Relaxed structures from a DFT study of Si on Ga's site at the Ga core of the Frank partial of vacancy type in GaAs (F-43m)

They can include metastable forms and reference structures, such as a clean host or a free molecule. Learned potentials proposed many of the starting structures, and made any amorphous part.

The defect in the dipole's cell (As308Ga307Si, charge +1), relaxed in r2SCAN:
616
Lattice="21.3215 -21.2769 -1.8854 20.0624 21.2769 1.9412 0 0 16.0337" pbc="T T T"
As 23.971 -11.874 0.05
Ga 26.291 -11.041 0.028
As 26.299 -8.581 0.034
Ga 28.545 -7.614 0.007
As 33.061 -7.462 0.023
Ga 7.867 -6.641 0.043
As 28.553 -5.202 0.038
Ga 24.016 -4.545 0.042
As 7.916 -4.171 0.031
Ga 30.583 -3.839 0.018
Ga 10.281 -3.619 -0.032
Ga 3.357 -2.955 0.029
As 24.1 -2.11 0.04
Ga 29.517 -1.686 0.028
Ga 26.355 -1.217 0.018
As 3.498 -0.471 0.042
As 37.723 -0.348 0.048
As 19.11 -18.338 0.091
Ga 21.499 -17.576 0.093
As 21.584 -15.115 0.072
Ga 23.942 -14.337 0.059
Ga 16.945 -14.105 0.077
As 17.001 -11.64 0.07
Ga 19.347 -10.95 0.065
Ga 12.431 -10.404 0.077
As 19.382 -8.5 0.062
As 12.448 -7.95 0.089
Ga 21.704 -7.755 0.053
Ga 14.817 -7.391 0.059
Ga 35.262 -6.29 0.07
As 21.715 -5.309 0.054
As 14.851 -4.959 0.06
Ga 17.196 -4.328 0.066
As 35.253 -3.723 0.096
Ga 37.656 -2.831 0.078
As 17.248 -1.909 0.088
Ga 19.56 -1.171 0.067
Ga 12.704 -0.594 0.095
Ga 14.954 2.117 0.216
As 12.599 1.739 0.873
Ga 9.471 7.557 1.785
As 7.358 6.178 1.938
As 14.091 7.653 1.923
As 9.528 10.018 1.874
As 16.307 11.024 1.947
Ga 11.677 11.315 1.912
Ga 27.46 -14.295 2.035
As 27.473 -11.792 2.04
Ga 29.686 -10.637 2.015
As 29.764 -8.166 2.031
Ga 25.155 -7.767 2.04
Ga 31.907 -6.819 2.04
As 25.164 -5.315 2.042
Ga 27.422 -4.383 2.026
As 31.953 -4.226 2.04
As 4.505 -3.835 2.032
Ga 6.897 -3.168 2.034
Si 34.059 -2.959 2.047
As 27.728 -1.95 2.03
Ga 22.992 -1.245 2.047
As 7.174 -0.654 2.023
As 34.068 -0.383 2.041
Ga 4.815 0.317 2.021
Ga 31.829 0.968 2.029
As 22.985 1.181 2.044
Ga 25.288 1.96 2.032
As 4.969 2.817 2.01
As 32.158 3.452 2.021
Ga 7.377 3.602 2.018
Ga 34.538 4.024 2.023
As 25.296 4.365 2.022
As 18.535 4.525 2.042
Ga 27.64 4.934 2.019
Ga 20.823 5.305 2.025
As 34.65 6.51 2.013
As 27.722 7.365 2.004
As 20.843 7.745 1.992
Ga 30.101 7.865 2.007
Ga 23.157 8.483 1.996
Ga 16.336 8.58 1.961
As 30.125 10.321 1.998
As 23.186 10.926 1.981
Ga 25.527 11.607 1.988
Ga 18.613 11.863 1.964
As 25.563 14.054 1.977
As 18.639 14.32 1.953
Ga 20.98 15.104 1.966
As 21.046 17.564 1.957
As 22.681 -18.405 2.103
Ga 17.936 -17.496 2.094
As 25.118 -15.148 2.067
As 18.06 -15.017 2.081
Ga 20.423 -14.279 2.078
As 20.48 -11.816 2.068
As 13.548 -11.339 2.07
Ga 22.817 -11.046 2.056
Ga 15.9 -10.718 2.073
As 22.846 -8.587 2.053
As 15.925 -8.267 2.074
As 8.96 -7.567 2.054
Ga 18.272 -7.623 2.067
Ga 11.311 -6.964 2.063
As 18.299 -5.186 2.071
As 11.327 -4.481 2.07
Ga 20.613 -4.454 2.06
Ga 13.736 -4.115 2.066
As 20.688 -2.017 2.061
As 13.709 -1.72 2.074
Ga 16.086 -1.076 2.08
Ga 38.962 0.466 2.051
As 16.256 1.316 2.091
Ga 18.521 2.095 2.061
Ga 13.994 5.258 2.126
As 11.57 4.739 2.535
As 12.746 1.496 3.386
As 10.848 6.876 3.662
Ga 12.895 8.271 3.905
As 12.888 10.707 3.923
As 15.157 14.238 3.943
As 17.516 17.592 3.948
As 19.973 20.879 3.949
Ga 26.278 -11.041 4.045
As 26.29 -8.578 4.045
As 12.451 -7.938 4.045
Ga 28.521 -7.582 4.027
Ga 35.262 -6.291 4.038
As 28.54 -5.179 4.022
Ga 24.02 -4.547 4.047
As 35.252 -3.723 4.002
Ga 3.358 -2.958 4.029
Ga 37.655 -2.829 4.041
Ga 29.516 -1.685 4.024
Ga 26.357 -1.222 4.048
As 3.503 -0.476 4
Ga 1.167 0.4 3.997
As 30.52 0.501 4.05
As 26.392 1.157 4.045
Ga 21.857 2.021 4.05
Ga 15.042 2.11 4.027
As 8.554 2.609 4.045
As 35.611 3.028 4.026
Ga 3.752 3.651 3.996
As 28.732 4.125 4.042
As 21.912 4.455 4.037
Ga 31.12 4.474 4.035
Ga 24.217 5.197 4.043
Ga 17.43 5.346 4.045
As 31.211 6.933 4.014
Ga 33.574 7.478 4.019
As 24.269 7.626 4.001
As 17.437 7.78 3.986
Ga 26.609 8.28 3.987
Ga 19.734 8.586 3.997
As 26.641 10.713 3.986
As 19.748 11.035 3.975
Ga 29.016 11.251 3.999
Ga 15.131 11.754 3.952
Ga 22.076 11.797 3.983
As 22.121 14.254 3.972
Ga 24.476 14.969 3.983
Ga 17.476 15.121 3.956
Ga 19.887 18.403 3.957
As 19.108 -18.341 4.103
Ga 21.497 -17.58 4.107
As 21.582 -15.118 4.085
Ga 23.939 -14.341 4.075
Ga 16.944 -14.107 4.082
As 23.964 -11.876 4.063
As 17.003 -11.643 4.075
Ga 19.349 -10.95 4.072
Ga 12.438 -10.392 4.059
As 19.384 -8.501 4.069
Ga 21.707 -7.756 4.059
As 33.067 -7.476 4.051
Ga 14.816 -7.371 4.084
Ga 7.86 -6.637 4.059
As 21.719 -5.311 4.06
As 14.842 -4.934 4.094
Ga 17.193 -4.325 4.076
As 7.901 -4.164 4.063
Ga 30.582 -3.835 4.058
As 24.101 -2.112 4.052
As 17.248 -1.906 4.067
Ga 19.56 -1.165 4.056
Ga 12.711 -0.79 4.135
As 37.723 -0.346 4.055
Ga 8.248 0.108 4.148
Ga 35.372 0.49 4.059
As 19.56 1.266 4.091
As 15.17 4.504 4.087
Ga 10.271 -3.644 4.176
Ga 11.027 3.087 4.251
As 10.354 -1.225 4.816
Ga 28.6 1.84 4.801
Ga 9.559 7.312 5.788
As 9.594 9.865 5.834
As 7.346 6.141 5.901
As 13.993 7.523 5.939
Ga 11.677 11.291 5.924
Ga 27.494 -14.316 6.048
As 27.488 -11.808 6.036
Ga 29.714 -10.675 5.959
As 29.773 -8.193 6.006
Ga 31.883 -6.789 6.049
As 25.17 -5.311 6.047
Ga 27.431 -4.38 6.034
As 4.469 -3.85 6.043
As 27.749 -1.949 6.04
Ga 4.667 0.337 6.031
Ga 31.924 0.885 6.044
Ga 25.217 1.919 6.04
As 4.952 2.819 6
As 32.15 3.416 6.032
Ga 7.376 3.594 6.018
Ga 34.524 4.016 6.033
As 25.34 4.347 6.028
Ga 27.668 5.068 6.025
Ga 20.806 5.294 6.042
As 34.65 6.504 6.024
As 27.709 7.464 6.012
As 20.856 7.737 5.999
Ga 30.105 7.884 6.013
Ga 16.248 8.512 5.981
Ga 23.167 8.484 6.003
As 30.133 10.336 6.006
As 23.188 10.925 5.99
As 16.282 10.978 5.963
Ga 25.532 11.587 5.996
Ga 18.592 11.841 5.975
As 25.562 14.04 5.99
As 18.629 14.305 5.965
Ga 20.973 15.096 5.972
As 21.044 17.559 5.964
As 22.692 -18.405 6.115
Ga 17.936 -17.486 6.103
As 25.136 -15.149 6.075
As 18.06 -15.008 6.09
Ga 20.421 -14.275 6.086
As 20.479 -11.812 6.077
As 13.539 -11.317 6.076
Ga 22.814 -11.042 6.067
Ga 15.9 -10.729 6.079
As 22.845 -8.583 6.063
As 15.928 -8.285 6.076
Ga 25.154 -7.762 6.051
As 8.974 -7.574 6.061
Ga 18.272 -7.627 6.074
Ga 11.36 -7.093 6.077
As 18.296 -5.193 6.076
As 11.413 -4.665 6.084
Ga 20.609 -4.459 6.065
As 31.893 -4.27 6.057
Ga 13.749 -4.012 6.101
Ga 6.837 -3.169 6.065
Ga 34.041 -2.927 6.055
As 20.663 -2.025 6.068
As 13.858 -1.567 6.143
Ga 22.972 -1.256 6.055
Ga 16.207 -1.033 6.088
As 6.924 -0.639 6.084
As 34.116 -0.331 6.058
Ga 38.969 0.458 6.069
As 22.941 1.17 6.051
As 16.056 1.369 6.134
Ga 18.387 2.11 6.08
As 18.506 4.537 6.07
Ga 13.896 5.073 6.072
As 12.11 3.427 6.383
As 10.384 -1.189 7.342
Ga 28.61 1.838 7.275
As 10.706 6.853 7.844
Ga 12.827 8.196 7.935
As 12.871 10.662 7.935
As 15.134 14.258 7.945
As 17.487 17.601 7.947
Ga 26.288 -11.043 8.045
As 26.294 -8.584 8.049
Ga 28.539 -7.616 8.026
As 28.518 -5.207 8.038
As 7.915 -4.172 8.049
Ga 10.28 -3.619 7.986
Ga 3.35 -2.955 8.045
Ga 26.364 -1.216 8.04
Ga 8.335 0.203 7.963
Ga 1.164 0.4 8.037
As 30.527 0.504 8.041
As 26.398 1.162 8.033
As 8.585 2.816 8.046
As 35.616 3.046 8.039
Ga 3.771 3.651 8.005
As 28.732 4.13 8.013
As 21.92 4.453 8.04
Ga 31.12 4.487 8.02
Ga 24.222 5.196 8.015
As 31.21 6.943 8.017
Ga 33.571 7.495 8.023
As 24.268 7.625 8.013
As 17.445 7.781 7.982
Ga 26.607 8.277 8.033
Ga 19.739 8.584 7.992
As 26.638 10.709 8.012
As 19.747 11.033 7.981
Ga 29.011 11.248 8.009
Ga 15.103 11.761 7.951
Ga 22.073 11.794 7.99
As 22.11 14.248 7.981
Ga 24.461 14.958 7.988
Ga 17.461 15.129 7.959
Ga 19.873 18.406 7.959
As 19.997 20.881 7.957
As 19.106 -18.34 8.108
Ga 21.495 -17.577 8.11
As 21.584 -15.116 8.089
Ga 23.941 -14.338 8.077
Ga 16.947 -14.099 8.094
As 23.97 -11.875 8.067
As 17.003 -11.635 8.087
Ga 19.349 -10.947 8.081
Ga 12.432 -10.404 8.094
As 19.384 -8.498 8.079
As 12.449 -7.949 8.106
Ga 21.706 -7.753 8.068
As 33.069 -7.458 8.051
Ga 14.818 -7.39 8.076
Ga 7.866 -6.641 8.06
Ga 35.266 -6.258 8.068
As 21.72 -5.308 8.067
As 14.852 -4.959 8.078
Ga 24.021 -4.544 8.053
Ga 17.198 -4.328 8.084
Ga 30.553 -3.873 8.06
As 35.279 -3.73 8.053
Ga 37.637 -2.845 8.072
As 24.107 -2.11 8.054
As 17.249 -1.909 8.106
Ga 29.537 -1.693 8.057
Ga 19.562 -1.171 8.086
Ga 12.704 -0.594 8.112
As 3.497 -0.471 8.059
As 37.711 -0.352 8.067
Ga 35.364 0.52 8.07
As 19.567 1.26 8.054
Ga 21.862 2.019 8.056
As 15.11 4.521 8.116
Ga 17.385 5.35 8.079
Ga 14.955 2.117 8.233
Ga 10.732 4.341 8.162
As 12.599 1.738 8.889
Ga 9.471 7.561 9.802
As 14.09 7.656 9.94
As 9.532 10.021 9.893
Ga 11.681 11.327 9.929
Ga 29.685 -10.63 10.032
As 29.762 -8.164 10.048
Ga 27.412 -4.387 10.043
As 4.499 -3.834 10.049
As 27.729 -1.955 10.046
As 7.172 -0.655 10.04
Ga 4.814 0.316 10.038
Ga 31.87 1.002 10.047
Ga 25.293 1.959 10.049
As 4.968 2.817 10.027
As 32.154 3.481 10.038
Ga 7.376 3.602 10.034
Ga 34.539 4.035 10.04
As 25.298 4.365 10.039
Ga 27.641 4.933 10.036
Ga 20.823 5.306 10.043
As 7.359 6.179 9.955
As 34.652 6.519 10.029
As 27.723 7.365 10.021
As 20.843 7.746 10.01
Ga 30.102 7.868 10.024
Ga 23.157 8.483 10.013
Ga 16.333 8.589 9.977
As 30.125 10.323 10.016
As 23.185 10.927 9.999
As 16.301 11.035 9.963
Ga 25.526 11.607 10.005
Ga 18.609 11.869 9.979
As 25.562 14.054 9.995
As 18.631 14.327 9.97
Ga 20.974 15.106 9.981
As 21.036 17.566 9.972
As 22.68 -18.406 10.119
Ga 17.938 -17.487 10.11
As 25.118 -15.149 10.084
As 18.063 -15.01 10.097
Ga 20.425 -14.276 10.094
Ga 27.46 -14.294 10.051
As 20.481 -11.814 10.084
As 27.474 -11.791 10.057
As 13.549 -11.337 10.088
Ga 22.817 -11.045 10.073
Ga 15.901 -10.715 10.091
As 22.844 -8.587 10.07
As 15.927 -8.266 10.091
Ga 25.153 -7.769 10.056
As 8.96 -7.567 10.072
Ga 18.274 -7.622 10.084
Ga 11.311 -6.965 10.081
Ga 31.888 -6.787 10.057
As 25.157 -5.317 10.058
As 18.304 -5.185 10.088
As 11.327 -4.481 10.086
Ga 20.619 -4.454 10.077
As 31.894 -4.274 10.057
Ga 13.737 -4.115 10.083
Ga 6.892 -3.168 10.051
Ga 34.051 -2.927 10.064
As 20.694 -2.017 10.078
As 13.709 -1.719 10.091
Ga 22.999 -1.247 10.064
Ga 16.087 -1.076 10.098
As 34.062 -0.302 10.057
Ga 38.955 0.459 10.068
As 22.989 1.18 10.061
As 16.257 1.316 10.109
Ga 18.522 2.096 10.079
As 18.535 4.527 10.061
Ga 13.993 5.261 10.142
As 11.57 4.741 10.553
As 12.746 1.497 11.403
As 10.848 6.879 11.679
Ga 12.894 8.276 11.922
As 12.889 10.711 11.94
Ga 28.514 -7.584 12.042
Ga 30.552 -3.87 12.049
Ga 3.35 -2.959 12.047
Ga 29.536 -1.692 12.029
As 3.502 -0.476 12.017
Ga 1.166 0.398 12.011
Ga 35.363 0.522 12.045
Ga 15.042 2.112 12.044
As 35.617 3.049 12.048
Ga 3.751 3.651 12.013
As 31.21 6.941 12.034
Ga 33.575 7.48 12.038
As 24.27 7.626 12.018
As 17.434 7.787 12.003
Ga 26.609 8.28 12.004
Ga 19.731 8.59 12.014
As 26.641 10.713 12.003
As 19.743 11.04 11.991
Ga 29.016 11.251 12.017
Ga 15.125 11.775 11.968
Ga 22.072 11.8 12
As 15.143 14.256 11.96
As 22.115 14.257 11.989
Ga 24.471 14.97 12
Ga 17.463 15.132 11.973
As 17.498 17.601 11.965
Ga 19.869 18.402 11.974
As 19.969 20.878 11.965
As 19.107 -18.341 12.117
Ga 21.497 -17.581 12.123
As 21.581 -15.119 12.101
Ga 23.938 -14.342 12.091
Ga 16.944 -14.107 12.099
As 23.962 -11.878 12.08
As 17.003 -11.643 12.092
Ga 19.349 -10.95 12.089
Ga 26.276 -11.043 12.061
Ga 12.438 -10.392 12.077
As 26.285 -8.582 12.064
As 19.385 -8.5 12.087
As 12.451 -7.938 12.062
Ga 21.707 -7.756 12.077
As 33.075 -7.471 12.056
Ga 14.816 -7.37 12.101
Ga 7.858 -6.637 12.075
Ga 35.268 -6.26 12.074
As 21.723 -5.31 12.08
As 28.504 -5.184 12.056
As 14.843 -4.933 12.11
Ga 24.025 -4.547 12.07
Ga 17.194 -4.325 12.093
As 7.9 -4.164 12.079
As 35.279 -3.731 12.079
Ga 37.636 -2.844 12.08
As 24.108 -2.112 12.072
As 17.249 -1.906 12.083
Ga 19.562 -1.165 12.072
Ga 26.366 -1.221 12.059
As 37.709 -0.351 12.069
As 30.529 0.504 12.052
As 26.397 1.157 12.062
As 19.561 1.265 12.108
Ga 21.858 2.021 12.065
As 8.554 2.61 12.062
As 28.733 4.124 12.059
As 15.169 4.506 12.103
As 21.912 4.455 12.053
Ga 31.119 4.486 12.052
Ga 24.217 5.197 12.059
Ga 17.428 5.352 12.062
Ga 10.27 -3.643 12.192
Ga 12.711 -0.789 12.151
Ga 8.248 0.108 12.164
Ga 11.027 3.088 12.267
As 10.354 -1.224 12.832
Ga 28.609 1.836 12.814
Ga 9.559 7.317 13.804
As 9.598 9.87 13.848
As 7.348 6.142 13.917
Ga 11.681 11.304 13.941
Ga 29.715 -10.675 13.971
As 29.773 -8.193 14.019
Ga 31.883 -6.789 14.043
Ga 4.667 0.338 14.047
As 4.952 2.82 14.016
As 32.15 3.416 14.044
Ga 7.377 3.595 14.034
As 25.34 4.347 14.045
Ga 27.668 5.068 14.041
As 34.65 6.504 14.045
As 13.992 7.526 13.955
As 27.709 7.463 14.029
As 20.855 7.738 14.014
Ga 30.105 7.884 14.034
Ga 16.245 8.521 13.998
Ga 23.166 8.485 14.019
As 30.133 10.336 14.025
As 23.186 10.926 14.005
As 16.276 10.988 13.981
Ga 25.531 11.587 14.013
Ga 18.588 11.847 13.993
As 25.561 14.04 14.006
As 18.621 14.311 13.982
Ga 20.966 15.098 13.99
As 21.034 17.56 13.982
As 22.693 -18.404 14.131
Ga 17.933 -17.495 14.119
As 25.137 -15.149 14.092
As 18.057 -15.015 14.106
Ga 20.419 -14.279 14.103
Ga 27.494 -14.315 14.064
As 20.477 -11.815 14.094
As 27.488 -11.807 14.052
As 13.538 -11.319 14.095
Ga 22.813 -11.044 14.084
Ga 15.899 -10.731 14.096
As 22.844 -8.585 14.082
As 15.927 -8.286 14.093
Ga 25.153 -7.763 14.07
As 8.974 -7.573 14.077
Ga 18.271 -7.628 14.092
Ga 11.36 -7.093 14.093
As 25.169 -5.312 14.077
As 18.296 -5.194 14.094
As 11.413 -4.665 14.1
Ga 20.609 -4.46 14.083
Ga 27.43 -4.381 14.075
As 31.892 -4.27 14.052
Ga 13.748 -4.011 14.117
As 4.469 -3.85 14.057
Ga 6.837 -3.169 14.08
Ga 34.041 -2.927 14.069
As 20.663 -2.025 14.084
As 27.749 -1.949 14.067
Ga 22.972 -1.257 14.071
Ga 16.207 -1.033 14.104
As 6.924 -0.639 14.1
As 34.116 -0.331 14.056
Ga 38.969 0.458 14.067
Ga 31.924 0.885 14.051
As 22.941 1.17 14.067
Ga 25.217 1.919 14.055
Ga 18.387 2.111 14.095
Ga 34.524 4.016 14.053
As 18.506 4.538 14.085
Ga 13.896 5.075 14.089
Ga 20.805 5.295 14.058
As 13.858 -1.567 14.159
As 16.056 1.37 14.15
As 12.11 3.428 14.399
Ga 28.601 1.842 15.287
As 10.384 -1.188 15.358
As 10.706 6.853 15.86
Ga 8.335 0.203 15.98
As 30.519 0.501 16.043
Ga 3.772 3.652 16.022
As 28.731 4.131 16.03
Ga 31.121 4.475 16.037
Ga 24.222 5.196 16.031
As 31.211 6.934 16.037
Ga 33.57 7.492 16.041
As 24.267 7.625 16.029
As 17.445 7.781 15.996
Ga 12.827 8.196 15.953
Ga 26.607 8.277 16.049
Ga 19.739 8.584 16.008
As 12.871 10.662 15.952
As 26.637 10.709 16.028
As 19.747 11.033 15.996
Ga 29.01 11.248 16.027
Ga 15.104 11.76 15.979
Ga 22.073 11.794 16.006
As 22.11 14.248 15.996
As 15.134 14.258 15.974
Ga 24.461 14.958 16.004
Ga 17.461 15.129 15.984
As 17.486 17.601 15.98
Ga 19.872 18.405 15.987
As 19.996 20.881 15.973
Ga 1.165 0.401 16.051
Ga 35.372 0.487 16.057
As 26.393 1.161 16.051
As 19.566 1.26 16.069
Ga 21.861 2.019 16.072
As 8.585 2.816 16.062
As 35.611 3.025 16.061
As 15.11 4.521 16.132
As 21.919 4.453 16.056
Ga 17.385 5.35 16.095
Ga 10.732 4.341 16.178
